Q: What does DFT (PBEsol) give for hexagonal CsMgCl3 (P63/mmc) (-0.75% uniaxial strain along [0001])?
A: The CBM effective mass is 0.37 mₑ.

Q: What does DFT (PBEsol) give for In4Al2P3As3 (Cm)?
A: The CBM effective mass is 0.06 mₑ.